Calculated properties

HfNbV2O8 [C2/m], +2.4% biaxial strain in the (100) plane by RPBE (remark: doubtful) → density of states within about 0.4 eV of the Fermi level 0.490 states/eV per atom, spin polarisation near the Fermi level 99.58 %
Be2LiZnAl2 [Pm] by GGA-PBEsol → density of states within about 0.4 eV of the Fermi level 0.214 states/eV per atom